Calculated properties

[r²SCAN] ZrFe4Au (space group F-43m), -1% biaxial strain in the (001) plane (remark: without LO-TO splitting): highest optical phonon frequency at Γ = 363 cm-1
[r²SCAN] TiTa4 (space group R-3m) (remark: without LO-TO splitting): highest optical phonon frequency at Γ = 189 cm-1